Calculated properties

## Pt3Ru4 (No. 139), neutral Ru vacancy defect (site 2 of 2), 35-atom cell, Ru-rich growth conditions
PET-OMat-S (machine-learned potential) results
defect formation energy: 2.08 eV

## Ra2TeF2 (No. 139), (100) surface plane, 8.9 Å thick film
HLE16 results
electron affinity (EA): 1.88 eV

## Ge13C (No. 119), neutral Ge vacancy defect (site 5 of 7), 28-atom cell, C-rich growth conditions
MACE-MPA-0 (machine-learned potential) results
defect formation energy: 1.92 eV

## Bi3Hf4Sb5 (No. 42)
OFR2 results
enthalpy of formation: -0.28 eV per atom

## Eu2H3Br (P-3m1), (11-20) surface, 5.9 Å film
hybrid DFT (HSE06) results
calculated electronic band gap: 1.68 eV

## CdSn3Zn2O6 (Pm), Cl substituting for O (site 3 of 6), 1 in 12
r2SCAN+D3(BJ) results
volume change per atom: 4.588 %

## CoTiP (No. 62), (001) surface plane, 13.5 Å thick film
hybrid DFT (HSE06) results
remark: doubtful: it includes the strain energy of another functional's geometry
surface energy: 2.99 J/m^2

## Ba4SnP (P4/mmm), (101) surface, 4.6 Å film
hybrid DFT (HSE06) results
WF: 1.95 eV

## AlNi2Nb (No. 194)
DFT (PBEsol) results
atomic volume: 13.3 Å3/atom

## CaLa2Pt2 (P4/mbm), (100) surface, 11.9 Å film
DFT (PBEsol) results
surface energy: 1.05 J/m^2

## Sn7Ge2Si5 (No. 44)
DFT (r2SCAN) results
cell parameter a: 4.230 Å
b lattice parameter: 4.261 Å
unit cell dimension c: 42.63 Å

## Ru3Nb5 (No. 123), (110) surface plane, 11.2 Å thick film
WC results
WF: 3.95 eV

## RuCr2V3 (No. 123), (101) surface plane, 5.5 Å thick film
DFT (LDA) results
calculated electronic band gap: 0.00 eV

## AsNbO4 (No. 2), neutral Nb on the As site, supercell size: 36 atoms
SOGGA results
net spin magnetization integrated over the cell: 1.992 μB
largest local spin magnetic moment μ_spin: 0.764 μB

## Sn2Se3 (tin sesquiselenide) (No. 167), (10-11) surface plane, 5.8 Å thick film
hybrid DFT (HSE06) results
remark: doubtful: this k-mesh is coarse for a metal
electron affinity (EA): 4.50 eV

## Zn6PdCo (No. 123), Fe on the Pd site, site fraction 1/4
DFT (PBEsol) results
D(E) averaged from about 0.4 eV below to about 0.4 eV above EF: 0.515 states/eV per atom
degree of spin polarisation around EF: -10.65 %
net spin magnetization integrated over the cell: 2.862 μB
largest local spin magnetic moment μ_spin: 2.103 μB